Compound & Symmetry & System & Theory & Result \\
\hline
tetragonal copper bismuthate & I4/mmm & - & PBEsol+DMFT & maximum long-time d-shell magnetic moment in the paramagnetic phase 0.281 μ_B; max. instantaneous d moment 0.803 μ_B \\
tetragonal KTiF₂Cl₂ & P4/mmm & - & PBEsol+DMFT & maximum long-time d-shell magnetic moment in the paramagnetic phase 0.978 μ_B; max. instantaneous d moment 1.259 μ_B \\
(0 0 1)-oriented tetragonal ErCrO₄ surface & I4₁/a & d_slab = 5.6 Å & PBEsol+DMFT & maximum long-time d-shell magnetic moment in the paramagnetic phase 0.930 μ_B; max. instantaneous d moment 1.768 μ_B; quasiparticle mass renormalization 2.920 \\
(1 1 0)-oriented tetragonal Nb₂MoCo surface & P4/mmm & d_slab = 4.5 Å & PBEsol+DMFT & maximum long-time d-shell magnetic moment in the paramagnetic phase 0.226 μ_B; max. instantaneous d moment 1.764 μ_B; quasiparticle mass renormalization 1.234 \\
AgCrTiS4 & P2/m & Mg substituting for Ag (site 1 of 2), 1 in 4 & PBEsol+DMFT & maximum long-time d-shell magnetic moment in the paramagnetic phase 2.885 μ_B; max. instantaneous d moment 3.156 μ_B \\
tetragonal ordered Ta₀.₇₅Nb₀.₂₅Co₂ & P4̄m2 & neutral tantalum monovacancy (next to 12 Co and 4 Ta), 24-atom supercell & PBEsol+DMFT & maximum long-time d-shell magnetic moment in the paramagnetic phase 0.343 μ_B; max. instantaneous d moment 1.760 μ_B \\
(101̄0)-oriented rhombohedral SrNiCu₂ surface & R3̄m & d_slab = 3.6 Å & PBEsol+DMFT & maximum long-time d-shell magnetic moment in the paramagnetic phase 0.501 μ_B; max. instantaneous d moment 0.954 μ_B; quasiparticle mass renormalization 1.914 \\
α-TiCr₂ & - & - & PBEsol+DMFT & maximum long-time d-shell magnetic moment in the paramagnetic phase 0.108 μ_B; max. instantaneous d moment 1.993 μ_B \\